Simulation summary

According to DFT (r2SCAN), a peroxide O-O bond arising from self-trapping of holes (net charge +2) in low-density InGaZnO₄ glass (ρ = 5.24 g·cm⁻³) (Fermi level at the conduction band minimum, against the perfect film) (remark: a learned potential made the glass; not checked against measurements, and a related check on crystals missed) has a standard deviation over sites at the top of the valence band of the formation energy (charge +2) of 0.40 eV.